According to DFT (r2SCAN), Nb18Al6C12O (No. 189) (no spin) has a density of 6.80 g/cm³, a cohesive energy of 6.98 eV/atom and a states at Fermi level of 0.30 per eV per atom.

According to r2SCAN+rVV10, Sc2Ge2O7 (No. 227) has a calculated band gap of 4.3 eV.

According to HSEsol, KCu2S3 (No. 63) has a volume of 20 Å³ per atom.

According to DFT (r2SCAN), a TiW3(001) slab (No. 71) has a surface energy of 3.2 J/m².

According to DFT (r2SCAN), the (110) surface of BaW2O6 (Cmcm) has a work function of 2.4 eV.

According to the study of adsorption in BEEF-vdW (on RPBE's structures), a CaPd4Sb2(211) slab (No. 136) (slab: large) has a spread of the adsorption energy of O over BEEF-vdW's ensemble of 0.27 eV.

According to DFT (r2SCAN), TiAs2O7 (C2/c) has a calculated band gap of 3.3 eV.

According to DFT (r2SCAN), KTP-type RbSnO(AsO4) has a volume of 16 Å³ per atom.

According to DFT (r2SCAN), a Tb2Ir2Cu(112) slab (No. 71) has an adsorption energy of CO by r2SCAN of -2.52 eV.

At the DFT (r2SCAN) level, Ba4Mo3O10 (No. 4) shows a net moment of 0.0 μB per atom.

According to DFT (r2SCAN), HfPtGa (No. 190) has a density of 14.26 g/cm³, an energy above competing phases of -121 meV/atom, a cohesive energy of 6.00 eV/atom and a states at Fermi level of 0.34 per eV per atom.

At the r2SCAN+rVV10 level, cubic perovskite KBiO3 shows a bulk modulus of 114 GPa.

At the an optimally tuned hybrid (PBE-based) level, Sr2ZnMoO6 (No. 14) shows a tuned share of exact exchange at short range of 21.2 % and a spread of the Wannier function that it's tuned on of 1.27 Å².

At the DFT (r2SCAN) level, LiCd2InSe4 (No. 31) shows a bulk modulus of 41 GPa.

According to DFT (r2SCAN), a dilute As solute in Fe3Ir2 (C2/m) has a heat of solution of As of 0.58 eV, a heat of solution of As at saturation of 1.28 eV and a change of volume by one atom of As of 3.0 Å³.

According to r2SCAN, quasi-harmonic to first order, BiSc3Te2 (No. 71) has a mean linear thermal expansion at 300 K by r2SCAN of 14.3 10⁻⁶/K, a mean linear thermal expansion from 300 to 1000 K by r2SCAN of 15.0 10⁻⁶/K, a mean Grüneisen parameter at 300 K by r2SCAN of 1.75 and a thermal pressure coefficient at 300 K by r2SCAN of 2.72 MPa/K.

According to DFT (r2SCAN), the (110) surface of Pd7In5 (C2/m) has a work function of 4.4 eV.

At the r2SCAN+rVV10 level, an α-SrTa2O6(101) slab shows a surface energy of 1.3 J/m².

At the G₀W₀@r2SCAN level, rutile (TiO2) shows a calculated excess of the least direct gap over the band gap by G0W0, before the exciton of 0.03 eV.

According to r2SCAN+U, Ni8Sn7Si(BO3)16 (No. 148) has an energy of formation of -2.2 eV per atom.

At the DFT (r2SCAN) level, a HfZrP(101) slab (No. 62) (remark: on (101), next to Hf and Zr) shows an energy of H2's fragments side by side in r2SCAN of -2.32 eV.

According to HSEsol, Ag8In8AsTe15 (No. 5) has a density of 6.06 g/cm³ and an energy above competing phases of 32 meV/atom.

According to DFT (r2SCAN), Ni5P (No. 12) has a bulk modulus of 211 GPa.

At the r2SCAN+U level, LiMnO(PO4) (No. 2) shows a largest atomic moment of 2.43 μB, a magnetisation of 0.00 T and a lead of parallel spins over the best other order of -25 meV per magnetic atom.

According to r2SCAN+rVV10, Ge5TeSe4 (No. 8) has a bulk modulus of 38 GPa.

At the DFT (r2SCAN) level, an Ir11Zn6B5(001) slab (No. 25) shows a surface energy of 2.1 J/m².

According to r2SCAN+rVV10, Ca2Al2O5 (No. 46) has an energy of formation of -3.4 eV per atom. When Ca2Al2O5 (phase not stated) is measured, the formation enthalpy is -704 kcal/mol, or -3.39 eV/atom (298 K).

According to DFT (PBEsol), CuAsTe (No. 62) has a volume of 24 Å³ per atom.

According to TASK, scheelite ZrGeO4 has a calculated band gap of 5.3 eV.

At the r2SCAN+rVV10 level, the (11-20) facet of (CS2)(S12) (No. 166) shows a surface energy of 0.1 J/m².

According to r2SCAN+rVV10, stannite Ag2CdGeSe4 has an energy of formation of -0.3 eV per atom.

At the DFT (r2SCAN) level, Hf5MnSb2 (I4/mcm) shows an energy of formation of -0.5 eV per atom.